First-principles data

crystal  system  theory  remark  result
rock salt ZnS with Ca on 33.3% of the cation sites  stress-free, one quasi-random Zn32Ca16S48 cell  r2SCAN+rVV10  not checked against measurements  lattice constant a 5.348 Å
Si(111), with one OH on each top Si atom  ordered monolayer of the silanetriol C10H7F17O3Si (O-H* + R-Si(OH)3 → O-Si(OH)2R* + H2O, R = 1H,1H,2H,2H-perfluorodecyl), 2.23 molecules per nm², 2 per cell  r2SCAN+rVV10 on rev-vdW-DF2 geometries  not checked against measurements; the silanes aren't cross-linked  average reaction energy per adsorbate (uncoated surface and gas as reference, negative = favourable) -1.78 eV